DFT results

transition-state theory on optB88-vdW//r2SCAN+rVV10 gives the reaction O-H* + AlMe2(OiPr) → O-AlMe2* + iPrOH (AlMe2(OiPr) = isopropoxodimethylaluminium) at a full inhibitor layer of bis(dimethylamino)dimethylsilane (bound by SiMe2(NMe2)2 + H* → SiC4H12N* + C2H7N; 2.1 per nm²), less one molecule per cell, on amorphous SiO2 with 4.1 OH per nm² (1.45 nm² cell, gas at 10 Pa) (remark: not checked against measurements; one patch of a glass that a learned potential made; the reference layer relaxed to a lower form; the slab has a lower form; with estimated vibrations) an Arrhenius activation energy of the reaction from the adsorbed state at 250 °C of 0.68 eV, a log10 of the forward rate constant from the adsorbed state (s⁻¹) at 250 °C of 6.5, a log10 of the rate constant of the reverse reaction in s⁻¹ at 250 °C of 5.6, an E_a for desorption of the gaseous product (Arrhenius, 250 °C) of 1.41 eV, a decadic logarithm of the rate constant for release of the gaseous product from the surface in s⁻¹ at 250 °C of 3.4 and a lg of the reactive collision probability at the surface at 250 °C of -0.1.